regular O atom (as a self-trapping site) near the interface of amorphous Al2O3 on amorphous InGa3Zn2O8, 5.8 Å into the amorphous InGa3Zn2O8 from interface 1, at a site bonded to 1 Ga + 2 In
functional: TASK
remark: one site in one model; shallow levels aren't counted
q for E_VBM ≤ EF ≤ E_CBM in a-InGa₃Zn₂O₈: 0.00 e